1. clean Ru(0001) vs. amorphous SiO2 with 4.1 OH/nm², initial uptake of tricarbonyl(1,3-cyclohexadiene)ruthenium after the inhibitor 3-hexyne (100 Pa; a layer with a one-molecule gap in each cell wherever it stays), precursor at 10 Pa: transition-state theory on optB88-vdW//r2SCAN+rVV10 (no better than guessing on published processes) (remark: r2SCAN+rVV10 missed its lab check on sticking probabilities; first steps on ideal surfaces, not a film's selectivity; one patch of a glass that a learned potential made; the limits are for a further step that takes 1 s or no time; the slab has a lower form; this approach missed its lab check on selectivity; uptake on Ru(0001) is rough; uptake on SiO2 may be too low) lower bound on log10 of the ratio of uptake rates, Ru(0001) to SiO2, at 150 °C -5.9, lower bound on log10 of the ratio of uptake rates, Ru(0001) to SiO2, at 250 °C -5.1, lower bound on log10 of the ratio of uptake rates, Ru(0001) to SiO2, at 350 °C -4.6, log10(uptake rate on Ru(0001) / uptake rate on SiO2) at 150 °C, upper limit 2.6, log10(uptake rate on Ru(0001) / uptake rate on SiO2) at 250 °C, upper limit 3.4, log10(uptake rate on Ru(0001) / uptake rate on SiO2) at 350 °C, upper limit 2.3